{"compound": "Ta5Ni4As4", "space_group": "I4/m", "method": "r2SCAN", "density ρ [g/cc]": 12.82, "energy relative to competing phases [meV atom⁻¹]": 48, "cohesive energy [eV/atom]": 5.84, "density of states at the Fermi level [per eV per atom]": 0.39}
{"compound": "PtAuAl3", "space_group": "P3m1", "method": "r2SCAN+rVV10", "density ρ [g/cc]": 9.50, "energy relative to competing phases [meV atom⁻¹]": 33, "cohesive energy [eV/atom]": 4.94, "density of states at the Fermi level [per eV per atom]": 0.18}
{"compound": "KInP2", "space_group": "P-42_1m", "method": "r2SCAN+rVV10", "density ρ [g/cc]": 3.02, "cohesive energy [eV/atom]": 3.07}
{"compound": "CsF4", "space_group": "I-42d", "method": "r2SCAN", "density ρ [g/cc]": 3.43, "energy relative to competing phases [meV atom⁻¹]": 24, "cohesive energy [eV/atom]": 2.08}
{"compound": "Li2VIO7", "space_group": "P1", "method": "r2SCAN+U", "density ρ [g/cc]": 4.07}
{"compound": "WSBr4", "space_group": "P-1", "method": "PBE", "density ρ [g/cc]": 3.48, "energy relative to competing phases [meV atom⁻¹]": 3, "cohesive energy [eV/atom]": 3.34, "experiment": "WSBr4 (P21/c): density 5.06 g/cm³ (single crystal, X-ray density, X-ray diffraction)"}
{"compound": "Li9Al4As7", "space_group": "F-43m", "method": "r2SCAN", "density ρ [g/cc]": 2.87, "energy relative to competing phases [meV atom⁻¹]": 137, "cohesive energy [eV/atom]": 3.05}
{"compound": "Lu2Zn17", "space_group": "R-3m", "method": "PBE", "density ρ [g/cc]": 8.07, "energy relative to competing phases [meV atom⁻¹]": -18, "cohesive energy [eV/atom]": 1.63, "density of states at the Fermi level [per eV per atom]": 0.23}